* CCHC(CC)CHCHCC on Ru(0001): optB88-vdW//rev-vdW-DF2 (remark: the same calculation in rev-vdW-DF2 missed its lab check) formation energy ΔE_f with respect to gaseous CH4 and H2 10.20 eV
* fluorine-on-oxygen substitutional defect in InGaZnO4 (amorphous, low density, 5.24 g/cm³), at an O site with original Zn–O bonds of 1.99 and 2.00 Å and In–O bonds of 2.05 and 2.16 Å, E_F at the CBM, referenced to ½F2 and ½O2: r2SCAN (remark: a learned potential made the glass; not checked against measurements; one site in one model) energy required to form the defect in charge state +1 -0.71 eV
* (CH3)3CN adsorbed on the silicon-terminated (112) face of tetragonal MoSi2 already covered with 7.3 nitrogen atoms per square nanometer, cell cross-section 1.24 nm^2: RPBE//rev-vdW-DF2 (remark: the same calculation in rev-vdW-DF2 missed its lab check on clean surfaces; the surface itself rearranges; an adsorbed state may be short-lived; the layer has a lower arrangement that the search missed; may include a further rebuilding of the surface) formation energy referenced to gas-phase CH4, NH3 and H2 3.91 eV, ΔΔE_ads vs. clean surface (positive = weaker binding) 0.33 eV
* Ir(CH3C(O)CHC(CH2)O)(acac) adsorbed on Si-terminated IrSi(011) (axes b < a < c), acac: acetylacetonate: optB88-vdW//rev-vdW-DF2 (remark: the same calculation in rev-vdW-DF2 missed its lab check) formation energy referenced to solid Ir and gas-phase CH4, H2O and H2 8.43 eV
* atomic N adsorbed on Rh(111) precovered with 6.0 NH per nm², 1.01 nm² cell: optB88-vdW//rev-vdW-DF2 (remark: the same calculation in rev-vdW-DF2 missed its lab check on clean surfaces; the layer rearranges into a higher form than its reference, and a lower one may exist) formation energy ΔE_f with respect to gaseous NH3 and H2 0.93 eV, ΔΔE_ads vs. clean surface (positive = weaker binding) 0.57 eV
* CH3C(O)2CC(CH2)O on Mo(111): RPBE//rev-vdW-DF2 (remark: the same calculation in rev-vdW-DF2 missed its lab check) formation energy referenced to gas-phase CH4, H2O and H2 5.23 eV
* interstitial C near the interface of SiO2 on 4H-SiC(11-20), 2.2 Å into the amorphous SiO2 from interface 1, bonded to 1 O + 1 Si at charge +2, bonded to 1 O + 2 Si at charge -2, Fermi level at the VBM of 4H-SiC, against graphite: HSE06 (remark: one site in one model; includes a wider rearrangement of the stack; the defect moves or rebonds away from this site; not checked against measurements) formation energy of the +2 charge state 3.97 eV
* Mo(H2O)(NH) bound to the (001) face of β-Mo2N terminated by both molybdenum and nitrogen: RPBE//rev-vdW-DF2 (remark: the same calculation in rev-vdW-DF2 missed its lab check) formation energy referenced to solid Mo and gas-phase NH3, H2O and H2 0.94 eV